First-principles data

amorphous Ga₂O₃, Ga atom (bonded to 4 O; 2.99 Å from the defect) at interstitial H (charge -1; as H on metal; nearest metals Ga at 1.6 Å, Ga at 2.5 Å, Ga at 3.0 Å, Ga at 3.2 Å and Ga at 3.3 Å) by r2SCAN (remark: such values missed their lab check; a learned potential made the glass; usually not the lowest form at this charge; includes a lasting rearrangement of the glass) → quadrupole coupling C_Q of ⁷¹Ga 12.9 MHz, field-gradient asymmetry η 0.89
amorphous Ga-Zn oxide (Ga:Zn = 5:1), Ga atom (with a share of the trapped electrons; neighbours O at 1.89, 1.90 and 1.94 Å; nearest metal Ga at 2.49 Å; 1.51 Å from the defect) at an O vacancy (charge 0; the missing O was bonded to 3 Ga; nearest metals Ga at 1.5 Å, Ga at 1.5 Å, Ga at 2.4 Å, Ga at 2.9 Å and Ga at 3.3 Å) by LAK on r2SCAN geometries (remark: such values missed their lab check; a learned potential made the glass) → quadrupole coupling C_Q of ⁷¹Ga -21.7 MHz, field-gradient asymmetry η 0.23
amorphous multicomponent oxide with In, Ga and Zn cations in a mole ratio of 1:4:1, Ga atom (bonded to 4 O; 3.00 Å from the defect) at an O vacancy (charge 0; the missing O was bonded to 3 Ga; nearest metals Ga at 1.2 Å, Ga at 1.7 Å, Ga at 3.0 Å, Zn at 3.1 Å and Ga at 3.5 Å) by HSE06 on r2SCAN geometries (remark: such values missed their lab check; a learned potential made the glass) → quadrupole coupling C_Q of ⁷¹Ga -20.0 MHz
amorphous In-Ga-O with In:Ga = 1:5, Ga atom (bonded to 5 O at 1.84 to 2.28 Å), quenched structure 7, no defects by HSE06 on r2SCAN geometries (remark: such values missed their lab check; a learned potential made the glass) → quadrupole coupling C_Q of ⁷¹Ga -26.4 MHz
amorphous Ga-Zn-O with Ga:Zn = 1:1, Ga atom (bonded to 4 O at 1.80 to 1.88 Å), quenched structure 4, no defects by HSE06 on r2SCAN geometries (remark: such values missed their lab check; a learned potential made the glass; the sign means little, as η is near 1) → quadrupole coupling C_Q of ⁷¹Ga -10.3 MHz
amorphous multicomponent oxide with In, Ga and Zn cations in a mole ratio of 2:3:1, Ga atom (bonded to 4 O; 2.78 Å from the defect) at an O vacancy holding one H (charge +1; as H on metal; the missing O was bonded to 1 In and 2 Ga; nearest metals Ga at 1.6 Å, In at 2.5 Å, Ga at 2.8 Å, Ga at 2.8 Å and In at 3.2 Å) by LAK on r2SCAN geometries (remark: such values missed their lab check; a learned potential made the glass; includes a lasting rearrangement of the glass) → quadrupole coupling C_Q of ⁷¹Ga 17.7 MHz
amorphous Ga-Zn-O with Ga:Zn = 2:1, Ga atom (bonded to 4 O at 1.86 to 1.90 Å), quenched structure 8, no defects by HSE06 on r2SCAN geometries (remark: such values missed their lab check; a learned potential made the glass) → quadrupole coupling C_Q of ⁷¹Ga 18.7 MHz
amorphous In-Ga-O with In:Ga = 1:2, Ga atom (bonded to 4 O; 3.48 Å from the defect) at an O vacancy (charge +2; the missing O was bonded to 3 Ga; nearest metals Ga at 1.8 Å, Ga at 2.1 Å, Ga at 2.8 Å, In at 3.1 Å and Ga at 3.5 Å) by HSE06 on r2SCAN geometries (remark: such values missed their lab check; a learned potential made the glass) → quadrupole coupling C_Q of ⁷¹Ga 20.7 MHz